Computed values

Crystal & System & Theory & Remark & Shortest Sn-Mo distance from the solute [Å] & Shortest Sn-Ti distance from the solute [Å] & Hirshfeld magnetic moment of the Sn solute [μB] & Voronoi volume of the Sn solute [Å³] \\
\hline
Sn-segregated Mo(110)/Ti(0001) coincidence interface & most stable site, one solute atom per 1.05 nm², matched at 15:14 surface cells, rotated by 0.4°, Ti strained by 1.4% and -0.6% & r2SCAN & an idealized interface, with no sites tried inside the Ti; the partner has distorted; a lower, rearranged form isn't counted & 2.80 & 2.81 & 0.00 & 17.4 \\